Computed values

Q: What does PBEsol ΔSCF on r²SCAN+rVV10 geometries give for a C atom (in C9H24N3O3Zr; bonded to H, N, C and O) of the adsorbed product of the step O-Zr(NEtMe)3* + O3 → O-Zr(NEtMe)2(NMeCHMe-OOOH)* (earlier: Zr(NEtMe)4 binds at O-H and loses NEtMe as HNEtMe) on α-cristobalite SiO2(101) with 4.9 single silanols per nm² (coverage 0.61 per nm²) (remark: its lab check passed, but had no case like this; the product may have lower forms)?
A: The C 1s BE (vs. E_vac of the adsorbate-free surface, one-point calibration to experiment) is 291.92 eV.